Calculated properties

[LAK + Boltzmann transport] bcc Mo(100) with one adsorbed F atom per cell, 159 Å² surface cell (remark: the same calculation in r2SCAN missed its lab check; the bare face reconstructs in this cell): fraction of drift momentum lost in surface scattering, 1 - p (0 if specular) = 0.668, (ρ_film − ρ0)·t/2 for a thick film with two identical surfaces = 8.98 μΩ cm nm, cross section for diffuse scattering per defect = 5.6 Å², surface-defect resistivity increase times thickness, referred to the clean surface, per 1 nm⁻² of defects = 0.75 μΩ cm nm
[LAK + Boltzmann transport] N/Rh(100) (fcc) with one N adatom per cell, cell cross-section parallel to the surface: 116 Å² (remark: the same calculation in r2SCAN missed its lab check): fraction of drift momentum lost in surface scattering, 1 - p (0 if specular) = 0.588, (ρ_film − ρ0)·t/2 for a thick film with two identical surfaces = 3.88 μΩ cm nm, cross section for diffuse scattering per defect = 17.1 Å², surface-defect resistivity increase times thickness, referred to the clean surface, per 1 nm⁻² of defects = 1.13 μΩ cm nm
[PBEsol+SOC + Boltzmann transport] flat, adsorbate-free fcc Ir(311) surface, (1×1) surface cell (remark: the same calculation in r2SCAN missed its lab check): fraction of drift momentum lost in surface scattering, 1 - p (0 if specular) = 0.722, resistivity increase due to surface scattering times film thickness, per surface, for thick films, averaged over the direction of current flow = 5.47 μΩ cm nm, (ρ − ρ_bulk)·d per surface of a thick film, current parallel to [01-1] = 3.90 μΩ cm nm, (ρ − ρ_bulk)·d per surface of a thick film, current parallel to [2-3-3] = 7.06 μΩ cm nm, unrelaxed 1 − p, with p the Fuchs specularity parameter (0 for specular reflection) = 0.714, (ρ − ρ_bulk)·d per surface of a thick film in the fully diffuse limit = 7.58 μΩ cm nm
[LAK + Boltzmann transport] hcp Ru(10-12) with a flat, clean surface, cut with its top layer 0.53 Å above the next, primitive surface cell (remark: the same calculation in r2SCAN missed its lab check): fraction of drift momentum lost in surface scattering, 1 - p (0 if specular) = 0.772, resistivity increase due to surface scattering times film thickness, per surface, for thick films, averaged over the direction of current flow = 7.66 μΩ cm nm, (ρ − ρ_bulk)·d per surface of a thick film, current parallel to [1-210] = 3.89 μΩ cm nm, (ρ − ρ_bulk)·d per surface of a thick film, current parallel to [10-1-1] = 11.43 μΩ cm nm, unrelaxed 1 − p, with p the Fuchs specularity parameter (0 for specular reflection) = 0.725, (ρ − ρ_bulk)·d per surface of a thick film in the fully diffuse limit = 9.92 μΩ cm nm
[PBEsol+SOC + Boltzmann transport] bcc W(100) with an ordered adlayer of one O atom per primitive surface cell, (1×1) surface cell (remark: the same calculation in r2SCAN missed its lab check; the bare face reconstructs in a wider cell; the layer's order was imposed; the layer has no moiré or disorder to scatter from): fraction of drift momentum lost in surface scattering, 1 - p (0 if specular) = 0.319, (ρ_film − ρ0)·t/2 for a thick film with two identical surfaces = 6.45 μΩ cm nm
[LAK + Boltzmann transport] CsCl-type RuAl(100), Al termination, smooth bare surface, (1×1) surface cell (remark: the same calculation in r2SCAN missed its lab check on pure metals): fraction of drift momentum lost in surface scattering, 1 - p (0 if specular) = 0.016, (ρ_film − ρ0)·t/2 for a thick film with two identical surfaces = 0.13 μΩ cm nm, unrelaxed 1 − p, with p the Fuchs specularity parameter (0 for specular reflection) = 0.066, (ρ − ρ_bulk)·d per surface of a thick film in the fully diffuse limit = 8.22 μΩ cm nm
[PBEsol + Boltzmann transport] bcc Mo(110) capped with a thin melt-quenched Si3N4 layer, areal atomic density of layer 50 nm⁻², 2 samples averaged, 112 Å² periodic surface cell (remark: the same calculation in r2SCAN missed its lab check; a learned potential made the layer): fraction of drift momentum lost in surface scattering, 1 - p (0 if specular) = 0.756, resistivity increase due to surface scattering times film thickness, per surface, for thick films, averaged over the direction of current flow = 7.75 μΩ cm nm, (ρ − ρ_bulk)·d per surface of a thick film, current parallel to [001] = 8.98 μΩ cm nm, (ρ − ρ_bulk)·d per surface of a thick film, current parallel to [1-10] = 6.50 μΩ cm nm
[LAK + Boltzmann transport] CsCl-type NiAl(100), Ni termination, smooth bare surface, (1×1) surface cell (remark: the same calculation in r2SCAN missed its lab check on pure metals): fraction of drift momentum lost in surface scattering, 1 - p (0 if specular) = 0.097, (ρ_film − ρ0)·t/2 for a thick film with two identical surfaces = 1.09 μΩ cm nm, unrelaxed 1 − p, with p the Fuchs specularity parameter (0 for specular reflection) = 0.137, (ρ − ρ_bulk)·d per surface of a thick film in the fully diffuse limit = 11.29 μΩ cm nm
[LAK + Boltzmann transport] Al-terminated θ-CuAl2(110) with 4.3 O atoms per nm², deposited at random and annealed, mean of 2 samples, cut with its top layer 1.35 Å above the next (Al) layer, termination variant 1, 163 Å² surface cell (remark: the same calculation in r2SCAN missed its lab check on pure metals): fraction of drift momentum lost in surface scattering, 1 - p (0 if specular) = 0.859, resistivity increase due to surface scattering times film thickness, per surface, for thick films, averaged over the direction of current flow = 11.54 μΩ cm nm, (ρ − ρ_bulk)·d per surface of a thick film, current parallel to [001] = 10.59 μΩ cm nm, (ρ − ρ_bulk)·d per surface of a thick film, current parallel to [1-10] = 12.49 μΩ cm nm
[LAK + Boltzmann transport] fcc Cu(111) roughened by a two-layer-high mound of about one monolayer of its own atoms, cell cross-section parallel to the surface: 89 Å² (remark: the same calculation in r2SCAN missed its lab check): fraction of drift momentum lost in surface scattering, 1 - p (0 if specular) = 0.820, (ρ_film − ρ0)·t/2 for a thick film with two identical surfaces = 9.63 μΩ cm nm
[PBEsol + Boltzmann transport] Al-terminated C2/m CuAl(001) roughened by 0.5 monolayer of its own atoms on random lattice sites, mean of 2 samples, cut with its top layer 0.22 Å above the next (Al) layer, termination variant 1, 146 Å² surface cell, cell with β = 125° (remark: the same calculation in r2SCAN missed its lab check on pure metals; the bare face reconstructs in this cell): fraction of drift momentum lost in surface scattering, 1 - p (0 if specular) = 0.863, resistivity increase due to surface scattering times film thickness, per surface, for thick films, averaged over the direction of current flow = 20.02 μΩ cm nm, (ρ − ρ_bulk)·d per surface of a thick film, current parallel to [010] = 15.98 μΩ cm nm, (ρ − ρ_bulk)·d per surface of a thick film, current parallel to [100] = 24.06 μΩ cm nm
[r²SCAN + Boltzmann transport] RhAl(110) surface, CsCl prototype, beneath a thin Si3N4 film quenched from the melt, areal atomic density of layer 49 nm⁻², 2 samples averaged, 100 Å² periodic surface cell (remark: this method missed its lab check on pure metals; a learned potential made the layer; a wider cell would probably scatter more): fraction of drift momentum lost in surface scattering, 1 - p (0 if specular) = 0.570, resistivity increase due to surface scattering times film thickness, per surface, for thick films, averaged over the direction of current flow = 16.13 μΩ cm nm, (ρ − ρ_bulk)·d per surface of a thick film, current parallel to [001] = 20.54 μΩ cm nm, (ρ − ρ_bulk)·d per surface of a thick film, current parallel to [1-10] = 11.74 μΩ cm nm
[r²SCAN + Boltzmann transport] MnP-type NiSi(010) roughened by 0.5 monolayer of its own atoms on random lattice sites, mean of 2 samples, 114 Å² surface cell (remark: this method missed its lab check on pure metals): fraction of drift momentum lost in surface scattering, 1 - p (0 if specular) = 0.856, resistivity increase due to surface scattering times film thickness, per surface, for thick films, averaged over the direction of current flow = 18.57 μΩ cm nm, (ρ − ρ_bulk)·d per surface of a thick film, current parallel to [100] = 14.92 μΩ cm nm, (ρ − ρ_bulk)·d per surface of a thick film, current parallel to [001] = 22.21 μΩ cm nm
[LAK + Boltzmann transport] fcc Al(111) with one adsorbed F atom per cell, 111 Å² surface cell (remark: the same calculation in r2SCAN missed its lab check): fraction of drift momentum lost in surface scattering, 1 - p (0 if specular) = 0.498, (ρ_film − ρ0)·t/2 for a thick film with two identical surfaces = 4.81 μΩ cm nm, cross section for diffuse scattering per defect = 2.3 Å², surface-defect resistivity increase times thickness, referred to the clean surface, per 1 nm⁻² of defects = 0.22 μΩ cm nm
[r²SCAN + Boltzmann transport] MnP-type PdSi(010) exposed to 14.6 oxygen atoms per nm², deposited randomly, post-deposition annealed, 2-sample average, 137 Å² lateral cell (remark: this method missed its lab check on pure metals): fraction of drift momentum lost in surface scattering, 1 - p (0 if specular) = 0.828, resistivity increase due to surface scattering times film thickness, per surface, for thick films, averaged over the direction of current flow = 19.03 μΩ cm nm, (ρ − ρ_bulk)·d per surface of a thick film, current parallel to [100] = 13.58 μΩ cm nm, (ρ − ρ_bulk)·d per surface of a thick film, current parallel to [001] = 24.50 μΩ cm nm
[r²SCAN + Boltzmann transport] bcc Mo(110) capped with a thin melt-quenched MoO3 layer, areal atomic density of layer 43 nm⁻², 2 samples averaged, 112 Å² periodic surface cell (remark: this method missed its lab check; a learned potential made the layer; a lower electronic state was found but not used): fraction of drift momentum lost in surface scattering, 1 - p (0 if specular) = 0.611, resistivity increase due to surface scattering times film thickness, per surface, for thick films, averaged over the direction of current flow = 6.44 μΩ cm nm, (ρ − ρ_bulk)·d per surface of a thick film, current parallel to [001] = 8.08 μΩ cm nm, (ρ − ρ_bulk)·d per surface of a thick film, current parallel to [1-10] = 4.80 μΩ cm nm
[PBEsol + Boltzmann transport] C54 TiSi2(001) under a thin melt-quenched Ru layer, layer of 30 atoms per nm², mean of 2 samples, 157 Å² surface cell, with a the shortest axis and c the longest (remark: the same calculation in r2SCAN missed its lab check on pure metals; a learned potential made the layer; the bare face reconstructs in this cell; so thin a layer can crystallize, which makes the result depend on the cell): fraction of drift momentum lost in surface scattering, 1 - p (0 if specular) = 0.626, resistivity increase due to surface scattering times film thickness, per surface, for thick films, averaged over the direction of current flow = 10.32 μΩ cm nm, (ρ − ρ_bulk)·d per surface of a thick film, current parallel to [100] = 10.88 μΩ cm nm, (ρ − ρ_bulk)·d per surface of a thick film, current parallel to [010] = 9.76 μΩ cm nm